First-principles data

A surface Mo atom (bonded to 10 Mo, and to C of the adsorbate; 0.1 Å above the adsorbate-free surface's top heavy atom) beside intact adsorbed HCHO on bare Mo(110) (coverage 0.89 per nm²) was studied in r2SCAN on r2SCAN+rVV10 geometries, where its Bader charge of Mo (ground state) equals 0.15 e and its Bader charge of Mo (with the core hole, counting its charge) equals -0.29 e.